## As1 Ga1, B_Ga-Ga_As associate, charge +1, spin 1/2, about Cs symmetry, nucleus: As with 4 Ga at 2.44 to 2.47 Å, 4.04 Å from the atom with the most spin, mean of 2 alike
DD-PBE0 on HSE06 geometries results
remark: probably depends on the cell's size
⁷⁵As nuclear quadrupole coupling constant: 18.2 MHz
Voronoi atomic spin population ρ: 0.067 electrons